Simulation summary

We ran PBE+U on GaNi2OsO6 (space group P2_1/c) and found that its highest spin magnetic moment among all atomic sites is 1.950 μB.
When NaFeMnO4 (space group Imma) is calculated with PBE+U, the highest spin magnetic moment among all atomic sites is 4.260 μB.